First-principles data

Calculations on a Si dangling bond (backed by three Si, a model of the Pb1 centre) near the interface of interface between SiO2 and Si(001) in model 3 (1.0 Å into the Si from interface 1, total charge -1, reaction: Si-H → bare Si + H in a nearby bond) with r2SCAN (remark: one path at one site in one model; the bonds that change differ from those named; the same calculation in HSE06 missed its lab check) yield an energy of the transition state relative to the neutral passivated site alone and an electron at the conduction edge of Si of 2.49 eV and an energy of the final state relative to the neutral passivated site alone and an electron at the conduction edge of Si of 2.26 eV.